DFT results

* hexagonal SbVAs2F2 (space group P-6m2), -1.5% biaxial strain in the (0001) plane: vdW-DF-cx DOS near E_F (about ±0.2 eV) 0.334 states/eV per atom
* Pt2SSe3 (space group P3m1), +1.2% uniaxial strain along [11-20]: PBE+D3(BJ) (remark: doubtful) DOS near E_F (about ±0.2 eV) 0.205 states/eV per atom